{"compound": "Sr5PdP", "space_group": "P21/m", "method": "r2SCAN+rVV10", "layer exfoliation energy [meV/Å^2]": 45.9, "energy of exfoliation [meV/atom]": 254, "monolayer density of states at the Fermi level [per eV per atom]": 0.47, "monolayer work function [eV]": 2.94, "monolayer thickness t (top to bottom atomic plane) [angstrom]": 4.84}
{"compound": "Cr2AsTe6", "space_group": "P-31m", "method": "r2SCAN+rVV10", "layer exfoliation energy [meV/Å^2]": 31.7, "energy of exfoliation [meV/atom]": 150, "exfoliation energy without layer relaxation [meV/Å^2]": 40.9, "monolayer density of states at the Fermi level [per eV per atom]": 0.46, "monolayer work function [eV]": 5.45}
{"compound": "monoclinic lithium tetraamidoaluminate (LiAl(NH₂)₄)", "space_group": "P2₁/c", "method": "r2SCAN+rVV10", "layer exfoliation energy [meV/Å^2]": 15.3, "energy of exfoliation [meV/atom]": 23, "monolayer ionization energy [eV]": 5.10, "1L electron affinity [eV]": 1.00, "monolayer thickness t (top to bottom atomic plane) [angstrom]": 4.76}
{"compound": "orthorhombic ScInTe₃", "space_group": "Cmc2₁", "method": "r2SCAN+rVV10", "layer exfoliation energy [meV/Å^2]": 16.3, "energy of exfoliation [meV/atom]": 49, "monolayer ionization energy [eV]": 5.45}
{"compound": "ZrAs2Se", "space_group": "P4mm", "method": "r2SCAN+rVV10", "layer exfoliation energy [meV/Å^2]": 20.4, "energy of exfoliation [meV/atom]": 67, "monolayer density of states at the Fermi level [per eV per atom]": 0.16, "ΔV_vac across the monolayer [eV]": 0.15, "monolayer thickness t (top to bottom atomic plane) [angstrom]": 3.33}
{"compound": "Ag2TeBr6", "space_group": "R-3", "method": "r2SCAN+rVV10", "layer exfoliation energy [meV/Å^2]": 13.4, "energy of exfoliation [meV/atom]": 63, "monolayer ionization energy [eV]": 6.66}
{"compound": "tetragonal Ba₂RuIrSi₂", "space_group": "P4̄m2", "method": "r2SCAN+rVV10", "layer exfoliation energy [meV/Å^2]": 34.5, "energy of exfoliation [meV/atom]": 101, "monolayer density of states at the Fermi level [per eV per atom]": 0.69, "monolayer work function [eV]": 2.44, "net magnetic moment of the monolayer [μB per formula unit]": 0.46}
{"compound": "C14H7NaO8", "space_group": "P-1", "method": "r2SCAN+rVV10", "layer exfoliation energy [meV/Å^2]": 16.1, "energy of exfoliation [meV/atom]": 22, "monolayer ionization energy [eV]": 6.16, "1L electron affinity [eV]": 3.98}
{"compound": "trigonal HfTi₂Se₆", "space_group": "P3̄1m", "method": "r2SCAN+rVV10", "layer exfoliation energy [meV/Å^2]": 20.6, "energy of exfoliation [meV/atom]": 78, "monolayer ionization energy [eV]": 5.48}
{"compound": "monoclinic TaWSeS₃", "space_group": "Pm", "method": "r2SCAN+rVV10", "layer exfoliation energy [meV/Å^2]": 23.9, "energy of exfoliation [meV/atom]": 75, "E_exf (lower-energy stacking) [meV/Å^2]": 24.3, "monolayer density of states at the Fermi level [per eV per atom]": 0.35, "ΔV_vac across the monolayer [eV]": 0.27}
{"compound": "trigonal Mg₂SCl₂", "space_group": "P3̄m1", "method": "r2SCAN+rVV10", "layer exfoliation energy [meV/Å^2]": 12.5, "energy of exfoliation [meV/atom]": 29, "monolayer ionization energy [eV]": 7.09, "1L electron affinity [eV]": 2.32}
{"compound": "CrS2", "space_group": "P63/mmc", "method": "r2SCAN+rVV10", "layer exfoliation energy [meV/Å^2]": 21.1, "energy of exfoliation [meV/atom]": 59, "E_exf (lower-energy stacking) [meV/Å^2]": 22.0, "monolayer ionization energy [eV]": 6.35}
{"compound": "orthorhombic In₄BrCl₃", "space_group": "Pmn2₁", "method": "r2SCAN+rVV10", "layer exfoliation energy [meV/Å^2]": 16.8, "energy of exfoliation [meV/atom]": 77, "E_exf (lower-energy stacking) [meV/Å^2]": 18.6, "monolayer ionization energy [eV]": 5.56, "1L electron affinity [eV]": 2.41}
{"compound": "monoclinic Cu₂MoO₄(SeO₃)", "space_group": "P2₁/c", "method": "r2SCAN+rVV10", "layer exfoliation energy [meV/Å^2]": 47.5, "energy of exfoliation [meV/atom]": 81, "monolayer ionization energy [eV]": 7.74, "1L electron affinity [eV]": 6.21}
{"compound": "trigonal Ta₃SIBr₆", "space_group": "P3m1", "method": "r2SCAN+rVV10", "layer exfoliation energy [meV/Å^2]": 18.9, "energy of exfoliation [meV/atom]": 77, "ΔV_vac across the monolayer [eV]": 1.12, "monolayer thickness t (top to bottom atomic plane) [angstrom]": 3.45, "layer strain upon isolation from the bulk [%]": 0.0}
{"compound": "orthorhombic C₆H₄Cl₂N₂NiS", "space_group": "Pmma", "method": "r2SCAN+rVV10", "layer exfoliation energy [meV/Å^2]": 17.0, "energy of exfoliation [meV/atom]": 24, "monolayer ionization energy [eV]": 5.21, "1L electron affinity [eV]": 3.66}
{"compound": "Ta3SiTe6", "space_group": "Pnma", "method": "r2SCAN+rVV10", "layer exfoliation energy [meV/Å^2]": 23.2, "energy of exfoliation [meV/atom]": 85, "monolayer density of states at the Fermi level [per eV per atom]": 0.40, "monolayer work function [eV]": 4.78, "monolayer thickness t (top to bottom atomic plane) [angstrom]": 3.79}
{"compound": "trigonal indium(III) selenide (In₂Se₃)", "space_group": "P3̄m1", "method": "r2SCAN+rVV10", "layer exfoliation energy [meV/Å^2]": 15.8, "energy of exfoliation [meV/atom]": 43, "E_exf (lower-energy stacking) [meV/Å^2]": 17.8, "monolayer ionization energy [eV]": 6.54}
{"compound": "trigonal BiGeTe₃", "space_group": "P3̄1m", "method": "r2SCAN+rVV10", "layer exfoliation energy [meV/Å^2]": 16.4, "energy of exfoliation [meV/atom]": 77, "E_exf (lower-energy stacking) [meV/Å^2]": 17.0}
{"compound": "triclinic SrSb₂F₁₂", "space_group": "P1̄", "method": "r2SCAN+rVV10", "layer exfoliation energy [meV/Å^2]": 17.6, "energy of exfoliation [meV/atom]": 27, "monolayer ionization energy [eV]": 11.23}
{"compound": "Bi4As2Se3", "space_group": "P-3m1", "method": "r2SCAN+rVV10", "layer exfoliation energy [meV/Å^2]": 19.2, "energy of exfoliation [meV/atom]": 32, "monolayer ionization energy [eV]": 5.75}
{"compound": "monoclinic TiNbSe₄", "space_group": "P2/m", "method": "r2SCAN+rVV10", "layer exfoliation energy [meV/Å^2]": 20.8, "energy of exfoliation [meV/atom]": 74, "E_exf (lower-energy stacking) [meV/Å^2]": 23.4, "monolayer density of states at the Fermi level [per eV per atom]": 0.41, "monolayer work function [eV]": 5.20}
{"compound": "MoS2", "space_group": "P63/mmc", "method": "r2SCAN+rVV10", "layer exfoliation energy [meV/Å^2]": 22.5, "energy of exfoliation [meV/atom]": 66, "monolayer ionization energy [eV]": 6.16, "1L electron affinity [eV]": 4.40}
{"compound": "triclinic ZrSeSBr₂", "space_group": "P1̄", "method": "r2SCAN+rVV10", "layer exfoliation energy [meV/Å^2]": 13.9, "energy of exfoliation [meV/atom]": 58, "monolayer ionization energy [eV]": 6.21, "1L electron affinity [eV]": 4.35}
{"compound": "trigonal Rh₃SBr₇", "space_group": "P3m1", "method": "r2SCAN+rVV10", "layer exfoliation energy [meV/Å^2]": 16.9, "energy of exfoliation [meV/atom]": 69, "ΔV_vac across the monolayer [eV]": 0.20, "monolayer thickness t (top to bottom atomic plane) [angstrom]": 2.87}
{"compound": "rhombohedral Bi₂SnSe₄", "space_group": "R3̄m", "method": "r2SCAN+rVV10", "layer exfoliation energy [meV/Å^2]": 18.8, "energy of exfoliation [meV/atom]": 40, "monolayer ionization energy [eV]": 5.76}
{"compound": "monoclinic C₄H₇LiO₂", "space_group": "P2₁/c", "method": "r2SCAN+rVV10", "layer exfoliation energy [meV/Å^2]": 8.7, "energy of exfoliation [meV/atom]": 7, "monolayer ionization energy [eV]": 6.41, "1L electron affinity [eV]": 0.72, "monolayer thickness t (top to bottom atomic plane) [angstrom]": 10.90}
{"compound": "SrP15", "space_group": "P-1", "method": "r2SCAN+rVV10", "layer exfoliation energy [meV/Å^2]": 25.3, "energy of exfoliation [meV/atom]": 48, "monolayer density of states at the Fermi level [per eV per atom]": 0.35, "monolayer work function [eV]": 4.11, "monolayer thickness t (top to bottom atomic plane) [angstrom]": 9.87}
{"compound": "monoclinic ZrNbSe₄", "space_group": "P2/m", "method": "r2SCAN+rVV10", "layer exfoliation energy [meV/Å^2]": 22.5, "energy of exfoliation [meV/atom]": 86, "monolayer density of states at the Fermi level [per eV per atom]": 0.38, "monolayer work function [eV]": 5.20, "monolayer thickness t (top to bottom atomic plane) [angstrom]": 3.25}
{"compound": "monoclinic MnSnBr₄", "space_group": "C2/m", "method": "r2SCAN+U+rVV10", "layer exfoliation energy [meV/Å^2]": 11.4, "energy of exfoliation [meV/atom]": 56, "E_exf (lower-energy stacking) [meV/Å^2]": 11.9, "monolayer ionization energy [eV]": 6.30}
{"compound": "rhombohedral MnPt₃O₈", "space_group": "R3̄m", "method": "r2SCAN+rVV10", "layer exfoliation energy [meV/Å^2]": 25.6, "energy of exfoliation [meV/atom]": 69, "E_exf (lower-energy stacking) [meV/Å^2]": 26.6}
{"compound": "monoclinic Bi₂HgO₄", "space_group": "C2/m", "method": "r2SCAN+rVV10", "layer exfoliation energy [meV/Å^2]": 37.9, "energy of exfoliation [meV/atom]": 120, "monolayer ionization energy [eV]": 5.50}